When an O atom (bonded to 2 In and 2 Ga at 1.83 to 2.46 Å) in amorphous InGaZnO4 of low density (5.53 g/cm³) (defect-free, quenched sample 2) is calculated with HSE06 on r2SCAN geometries (remark: such values missed their lab check; a learned potential made the glass), the nuclear quadrupole coupling constant C_Q of ¹⁷O is 3.68 MHz.
We ran HSE06 on oxygen vacancy in amorphous In–Ga–O (In:Ga = 1:2) (O environment 1In + 2Ga, 9-site mean) (remark: a learned potential made the glass; not checked against measurements; the RPA puts such levels lower in energy; some of its traps are shallow in r2SCAN, and may ionise in a larger cell) and found that its transition level ε(+2/0) measured down from the CBM is -0.14 eV, its depth of the ε(+2/0) transition level below the CBM, after any downhill hop at each charge is -0.28 eV and its ε(+2/0) below the CBM, with both charge states at the same site is 0.07 eV.
We ran optB86b-vdW on r2SCAN geometries on Ru on N's site in Ti2AlN (P63/mmc) (remark: not checked against measurements) and found that its solution energy of Ru relative to bulk Ru and N2 is 8.01 eV.
When the reaction O-SiH2(NEt2)* → O-SiH3* + EtN=CHMe (β-hydride elimination; following O-H* + SiH2(NEt2)2 → O-SiH2(NEt2)* + HNEt2; the grafted Si is bonded to one O of the surface) on α-cristobalite SiO2(101) with 4.9 single silanols per nm² (1.63 nm² cell) is calculated with ωB97M-V//r2SCAN+rVV10 (remark: not checked against measurements), the reaction energy to the separated products is 2.13 eV, the reaction energy to separated products at the most favourable site found is 2.07 eV, the reaction energy ΔE before by-product desorption, products adsorbed is 1.40 eV and the E_des of the gaseous product is 0.72 eV.
When polar o-ZrO2 with 18.8% of the cations replaced by Dy and 4.69% of the O sites left vacant as compensation (zero stress, one Zr26Dy6O61 special quasirandom structure (SQS)) is calculated with r2SCAN+rVV10 (remark: the polar phase is strongly distorted; a more distorted form of the stress-free polar phase is lower), the unit-cell volume per cation site is 34.78 Å3 and the mean polar off-site displacement of the anion sublattice from fluorite is 0.182 angstrom.
We ran transition-state theory on r2SCAN+rVV10 (no better than guessing on published processes) on the initial uptake of RuO4 after the inhibitor iodoethane (100 Pa; a layer with a one-molecule gap in each cell wherever it stays) on clean Ru(0001) vs. methylated amorphous SiO2 as a proxy for SiOCH, with Si-CH3 and OH densities of 2.8 and 1.4 nm⁻² (precursor partial pressure 10 Pa) (remark: this method missed its lab check on sticking probabilities; first steps on ideal surfaces, not a film's selectivity; one patch of a glass that a learned potential made; the slab may have a lower form; this approach missed its lab check on selectivity; uptake on Ru(0001) may be too high; uptake on SiOCH may be too low) and found that its log10 of the uptake selectivity for Ru(0001) over SiOCH (ratio of rates) at 150 °C is 13.2, its log10 of the uptake selectivity for Ru(0001) over SiOCH (ratio of rates) at 250 °C is 11.5 and its log10 of the uptake selectivity for Ru(0001) over SiOCH (ratio of rates) at 350 °C is 10.2.
We ran transition-state theory on HSE06-D3(BJ)//r2SCAN+rVV10 on the reaction [C6H4N3]* + Mo(CO)6 → [C6H4N3]Mo(CO)5* + CO at a full inhibitor layer of benzotriazole (bound by benzotriazole + OH* → C6H4N3* + H2O; 3.6 per nm²), less one molecule per cell, on a-Al2O3 with an OH site density of 7.2 sites/nm² (10 Pa gas pressure, 1.11 nm² cell) (remark: not checked against measurements; an unconfirmed saddle; one patch of a glass that a learned potential made; the slab has a lower form; with estimated vibrations) and found that its log10(r_net / s⁻¹) per site at 150 °C, competing reactions neglected is -9.9, its log10(r_net / s⁻¹) per site at 250 °C, competing reactions neglected is -8.0 and its log10(r_net / s⁻¹) per site at 350 °C, competing reactions neglected is -6.7.
When a Zn atom (bonded to 4 O; 2.74 Å from the defect) at an O vacancy holding one H (charge +1; as H on metal; the missing O was bonded to 2 In and 2 Zn; nearest metals In at 2.1 Å, Zn at 2.2 Å, In at 2.5 Å, Zn at 2.7 Å and Zn at 2.7 Å) in amorphous ternary oxide containing indium and zinc in a mole ratio of 1 to 3 is calculated with LAK on r2SCAN geometries (remark: such values missed their lab check; a learned potential made the glass), the electric quadrupole interaction constant C_Q(⁶⁷Zn) is 35.1 MHz.
When a surface Co atom (bonded to 7 Si, and to Al of the adsorbate; 0.6 Å below the adsorbate-free surface's top heavy atom) beside reacted AlMe2Cl (split into CH3AlCl (on Co and Si) and CH3 (on Si)) on pristine CoSi2(111) terminated by a complete Si–Co–Si triple layer (adsorbed at a surface density of 0.91 × 10¹⁴ per cm²) is calculated with RPBE ΔSCF on r2SCAN+rVV10 geometries (remark: its lab check passed, but had no case like this; other products may be lower), the Co 2p3/2 BE shift from the substrate signal is -0.04 eV.
We ran r2SCAN on HSE06 geometries on a B_Si-V_Si pair in diamond cubic silicon (Fd-3m, no. 227) (charge 0, spin 1/2, about Cs symmetry, nucleus: Si with 4 Si at 2.36 Å, 3.81 Å from the atom with the most spin) (remark: the isotropic part lacks core polarization) and found that its A_iso(²⁹Si) is -28.9 MHz and its ²⁹Si dipolar hyperfine coupling T (A∥ = a_iso + 2T) is -4.47 MHz.
When the solution-phase equilibrium NO3⁻ + [Mn(H2O)6]²⁺ ⇌ [Mn(NO3)(H2O)5]⁺ + H2O (solvent: water) (ligand, in any protonation state: nitrate) is calculated with PBE0-D3(BJ)/SMD//B3LYP-D4 with no outer waters (remark: the same calculation in ωB97M-V/SMD missed its lab check; the method's mean absolute error on like measurements is 8.8 log units), the log10 K_assoc at T = 25 °C is 1.5.
When the gas-phase dissociative electron attachment e⁻ + NOI → NI + O⁻ is calculated with PBE0-D3(BJ)//ωB97X-D3(BJ) (remark: not checked against measurements), the thermodynamic threshold (T = 0 K) is 4.06 eV.
When interstitial Au in bixbyite In2O3 (Ia-3) is calculated with r2SCAN with HSE06 band edges (remark: a lower state may be missing; spin-orbit coupling matters here, and is left out; less sure for a partly filled d or f shell; an unsure finite-size correction; the host's gap may be too narrow), the transition level ε(+3/+2) measured from the VBM is 0.68 eV and the transition level ε(+3/+2) measured down from the CBM is 1.92 eV.
We ran transition-state theory on r2SCAN+rVV10 on (cyclopentadienyl)tris(dimethylamido)hafnium adsorbed on a full inhibitor layer of butanethiol (bound by BuSH + OH* → C4H9S* + H2O; 3.3 per nm²), less one molecule per cell, on a-HfO2 with an OH site density of 6.7 sites/nm² (10 Pa gas pressure, 1.19 nm² cell) (remark: not checked against measurements; one patch of a glass that a learned potential made; with estimated vibrations) and found that its log10 θeq of the intact molecule at 250 °C, neglecting reactions is -8.6.
When the initial uptake of bis(cyclopentadienyl)dihydridomolybdenum with no inhibitor on Cu2O(100) with 5.6 bridging OH per nm² (a model of copper's native oxide) versus amorphous SiO2 with 4.1 OH per nm² (precursor at 10 Pa) is calculated with transition-state theory on r2SCAN+rVV10 (no better than guessing on published processes) (remark: this method missed its lab check on sticking probabilities; first steps on ideal surfaces, not a film's selectivity; one patch of a glass that a learned potential made; the limits are for a further step that takes 1 s or no time; the slab has a lower form; this approach missed its lab check on selectivity; uptake on SiO2 may be too high; uptake on oxidised Cu may be too low), the lower-bound log₁₀ uptake-rate ratio, oxidised Cu/SiO2, at 150 °C is -12.2, the lower-bound log₁₀ uptake-rate ratio, oxidised Cu/SiO2, at 250 °C is -6.2, the lower-bound log₁₀ uptake-rate ratio, oxidised Cu/SiO2, at 350 °C is -4.8, the upper limit of log10 of the uptake rate on oxidized Cu over that on SiO2 at 150 °C is -4.7, the upper limit of log10 of the uptake rate on oxidized Cu over that on SiO2 at 250 °C is -4.0 and the upper limit of log10 of the uptake rate on oxidized Cu over that on SiO2 at 350 °C is -3.4.
When AlMe2(OiPr) adsorbed on Si0.5Ge0.5(100)-(2×1), with one Cl on each dimer atom (molecular adsorbate, areal density 0.82 nm⁻²) is calculated with HSE06-D3//r2SCAN+rVV10 (remark: not checked against measurements; one random arrangement of the alloy; counts from the monomer, though the vapour can be largely dimers; at best metastable, as a reacted form is lower in r2SCAN+rVV10), the E_ads (negative for stable adsorption) is -0.55 eV.
When Pca2₁ Hf0.5Zr0.5O2 with 3.12% Si on the cation sites (zero stress, one Zr16Hf15SiO64 special quasirandom structure (SQS)) is calculated with HSE06 on r2SCAN+rVV10 geometries (remark: not checked against measurements), the theoretical band gap Eg (counting any defect levels) is 5.59 eV.
When the process HCO(g) + e⁻ → CO(g) + H⁺(g) + 2e⁻ is calculated with CCSD(T)//ωB97X-D3(BJ) (remark: not checked against measurements), the thermodynamic threshold (T = 0 K) is 14.19 eV.
We ran rev-vdW-DF2 on dissociation of adsorbed SiBr3 into SiBr2* and Br* on Si-terminated t-MoSi2(112) (tetragonal) (remark: not checked against measurements) and found that its ΔE of reaction with adsorbates at infinite separation is -0.42 eV.
When gaseous W(iBu)Cl5 is calculated with PBE0-D3(BJ), the dipole moment is 4.58 D, the energy of the highest-lying occupied molecular orbital is -7.64 eV, the theoretical HOMO-LUMO energy gap is 3.24 eV, the zero-point energy (ZPE) is 337.5 kJ/mol, the standard molar entropy at 298 K is 510 J/(mol K) and the harmonic wavenumber of the strongest infrared band is 376 cm^-1.
When TiCl4(ads) → TiCl3(ads) + Cl(ads) on Al-terminated γ-TiAl(110) is calculated with r2SCAN+rVV10//rev-vdW-DF2 (remark: this method puts whole depositions too far uphill; the energy of spin polarization is rev-vdW-DF2's; the slab's lower magnetic state isn't used), the ΔE of reaction with adsorbates at infinite separation is 0.56 eV.
We ran ωB97M-V/SMD//B3LYP-D4 on Ti–O bond cleavage in Ti(OH)3-OTi(OH)3 (a cluster model of TiO2) by NH3 in aqueous solution (+3 explicit H₂O, c(etchant) = 1 mol/L, metal first coordinates the entering group, alternative to the most favorable path found) (remark: this method missed its lab check; the metal has fewer neighbors than in many solids, so may react far more easily than its film; the metal may hold too few waters; ωB97M-V's barriers on metals are below measured ones; forms with a further bridge, which can be much lower, were left out) and found that its Gibbs free energy of activation ΔG‡ at 25 °C for the greatest climb from the reactants or any previously reached minimum is 55.4 kJ/mol.
When a vacancy of Ga in β-Ga2O3 (C2/m) (charge +2, spin 3/2, on the Ga site with 4 O at a mean 1.84 Å, about C1 symmetry, nucleus: Ga with 6 O at 1.92 to 2.09 Å, 2.0 Å from the atom with the most spin) is calculated with HSE06 (remark: a lower, rearranged state exists; the state is in doubt; the ground state is unsure), the ⁶⁹Ga quadrupole coupling constant is 12.2 MHz, the ηQ is 0.16, the Voronoi atomic spin population ρ is -0.007 electrons, the s-projected spin magnetization within the atom's PAW sphere is -0.005 electrons and the PAW-sphere p spin population of the atom is -0.008 electrons.
When a Rh_Ta center in B-tantalum pentoxide is calculated with r2SCAN with HSE06 band edges (remark: a charge may not be stable; the carriers may be the host's own), the q_max (stable charge states) is 4 e.